r2SCAN+U predicts that NiInF6 (P-1) has a phonon cut-off frequency ν_max of 656 cm-1, a highest zone-center longitudinal optical phonon frequency of 652 cm-1, an arithmetic mean of the phonon frequencies of 294 cm-1, a Debye temperature θD from the average phonon frequency of 564 K, a max. phononic bandgap width of 38 cm-1 and a zero-point energy of 54.7 meV atom⁻¹.
r²SCAN gives Hf3TiO8 (I-42m) a theoretical direct gap Eg^dir of 4.03 eV and a theoretical band gap with SOC of 3.87 eV.
r2SCAN with spin–orbit coupling predicts that free carriers (electrons) in C₂₀H₂₆O₁₆Zn₂ (#2) has a thermoelectric power at 900 K and a carrier density of 1e+18 cm⁻³ of -703 μV/K, a thermoelectric power at 900 K and a carrier density of 1e+19 cm⁻³ of -504 μV/K, a thermoelectric power at 900 K and a carrier density of 1e+20 cm⁻³ of -304 μV/K and a thermoelectric power at 900 K and a carrier density of 1e+21 cm⁻³ of -84 μV/K.
r²SCAN predicts that Sb₂O₂Se (#139) (remark: has imaginary modes; may be too low, without LO-TO splitting) has a phonon cut-off frequency ν_max of 520 cm-1.
r2SCAN with spin–orbit coupling gives mobile holes (h⁺) in TiP₂O₆F₂ (#164) a maximum S²σ/τ at 300 K of 9.7 ×10¹⁰ W/(m K² s), a maximum S²σ/τ at 600 K of 18 ×10¹⁰ W/(m K² s) and a maximum S²σ/τ at 900 K of 23 ×10¹⁰ W/(m K² s).
r2SCAN+rVV10 predicts that Sn₂GeF₈ (#12) has a bulk modulus B of 21 GPa.
r²SCAN gives SrHfN2 (P4/nmm) an average phonon frequency of the Sr atoms of 119 cm-1, an average phonon frequency of the Hf atoms of 175 cm-1 and an average phonon frequency of the N atoms of 457 cm-1.
r2SCAN with spin–orbit coupling predicts that MgGe₂Se₃ (#71) (remark: The undoped crystal's own electrons and holes change the coefficient by 10 μV/K or more up to 10¹⁹ per cm³ at 900 K, and the second set's often at heavier doping and lower temperature too. Those values hang on the gap, and on giving electrons and holes the same relaxation time. r2SCAN usually makes a gap too narrow. HSE06 gives these bands a gap of 0.88 eV) has an undoped electrical conductivity over relaxation time at 600 K of 0.015 ×10¹⁸ per Ω m s and an undoped electrical conductivity over relaxation time at 900 K of 0.27 ×10¹⁸ per Ω m s.
r2SCAN and r2SCAN+rVV10 predicts that β-silver tetraiodomercurate has a largest linear electro-optic coefficient of 14.5 pm/V, a maximum electro-optic figure of merit n³r of 173 pm/V and a largest n³r divided by the dielectric constant along the field of 19.4 pm/V.
r2SCAN and r2SCAN+rVV10 gives rubidium hexachloroplumbate (#225) a largest ωLO among the polar modes of 292 cm-1.
r²SCAN gives the calcium magnesium phosphide CaMg₂P₂ (#164) (at T = 600 K) a frequency at which the normalised accumulated lattice thermal conductivity for 100 nm crystallites reaches 50% of 112 cm-1 and a frequency at which the normalised accumulated lattice thermal conductivity for 100 nm crystallites reaches 90% of 212 cm-1.
r²SCAN predicts that the strontium indium tin oxide SrIn₂SnO₆ (#148) (at T = 600 K) has a 50% thermal conductivity accumulation frequency of 61 cm-1 and a 90% thermal conductivity accumulation frequency of 168 cm-1.